{"formula": "CH₃CH₂C(C)O/Mo(321)", "xc": "optB88-vdW//rev-vdW-DF2", "remark": "the same calculation in rev-vdW-DF2 missed its lab check", "formation energy (against CH4(g), H2O(g) and H2(g)) [eV]": 1.62}
{"formula": "an interstitial O2 molecule in amorphous InGaZnO4 (cooled at 3 K/ps)", "case": "mean over sites beside voids, Fermi level at the conduction band minimum, against O2 gas", "xc": "HISS", "remark": "a learned potential made the glass; not checked against measurements, and a related check on crystals missed; without dispersion", "formation energy (charge 0) [eV]": 1.02, "formation energy (charge -1) [eV]": -0.08, "formation energy (charge -2) [eV]": -0.94}
{"formula": "Ru(C₂H₅)(CO)/Ru(10-11)", "xc": "RPBE//rev-vdW-DF2", "remark": "the same calculation in rev-vdW-DF2 missed its lab check", "formation energy (against Ru(s), CH4(g), H2O(g) and H2(g)) [eV]": 3.27}
{"formula": "Cp adsorbed on Rh(111) precovered with 7.9 CO per nm²", "case": "1.01 nm² cell", "xc": "RPBE//rev-vdW-DF2", "remark": "the same calculation in rev-vdW-DF2 missed its lab check on clean surfaces", "formation energy (against CH4(g) and H2(g)) [eV]": 6.75, "change in adsorption energy from the clean surface (positive if weaker) [eV]": 1.21}